First-principles data

Co2InLa5 (Immm, no. 71) | r2SCAN | nearest neighbours (La–Co) 2.78 Å | nearest neighbours (La–In) 3.55 Å
C7H13N3 (P-1, no. 2) | r2SCAN+rVV10 | nearest neighbours (H–N) 1.03 Å | nearest neighbours (C–H) 1.09 Å | nearest neighbours (C–N) 1.30 Å